First-principles data

formula & space group & functional & remark & energy of formation [eV/atom] \\
\hline
TiPtTe$_{4}$ & #164 & HSE06 & doubtful: it includes the strain energy of another functional's geometry & -0.65 \\
La4Te2Se2H3F & Cm & GGA-PBEsol & - & -1.79 \\
NaAg$_{4}$I$_{5}$ & #139 & GGA-PBEsol & - & -0.51 \\
ZrCoCuZn & F-43m & GGA-PBEsol & - & -0.18 \\
Ni$_{2}$CuAgC$_{8}$N$_{8}$ & #38 & r2SCAN+rVV10 & - & 0.44 \\
CsGeP & #156 & PET-OMat-S+D3(BJ) (machine-learned potential) & - & -0.25 \\
InGa$_{5}$BP$_{7}$ & #160 & HSE06 & - & -0.33 \\
YAl$_{2}$GaN$_{4}$ & #25 & r²SCAN & - & -1.25 \\
YScPdPt & #38 & HSE06 & doubtful: it includes the strain energy of another functional's geometry & -1.20 \\
Zr4MgSiC2 & P-6m2 & GGA-PBEsol & - & -0.68 \\
Hf$_{2}$TiVN$_{2}$ & #6 & HSE06 & doubtful: it includes the strain energy of another functional's geometry & -1.17 \\
CsLi$_{2}$ScBr$_{6}$ & #148 & GGA-PBEsol & - & -1.84 \\
LaNbS$_{4}$ & #13 & GGA-PBEsol & - & -1.45 \\
Pb2GeSSe2 & I4mm & LAK & doubtful: it includes the strain energy of another functional's geometry & -0.49 \\
NbNiAs & #189 & HSE06 & doubtful: it includes the strain energy of another functional's geometry & -0.61 \\
AgAu$_{5}$TaNbS$_{8}$ & #115 & r²SCAN & - & -0.44 \\